Calculated properties

| Formula | Space group | Case | Functional | Remark | Result |
|---|---|---|---|---|---|
| Mg2SnGeN4 | Pc | +1% biaxial strain in the (001) plane | PBE | - | electron effective mass 0.20 m_e |
| ZnSnCSe | I2$_{1}$2$_{1}$2$_{1}$, #24 | +1.5% uniaxial strain along [010] | PBEsol+U | - | energy relative to the unstrained cell 0.899 meV/atom; uniaxial stress, positive in tension 1.054 GPa |
| MgMnO$_{2}$ | P3m1, #156 | - | rigid-ion Morse (force field) | - | volume 13.0 Å³/atom |
| La$_{2}$ScAlO$_{6}$ | P4/mmm, #123 | at 6 GPa | PBE | doubtful | hole mass (harmonic mean over directions) 1.173 m_e |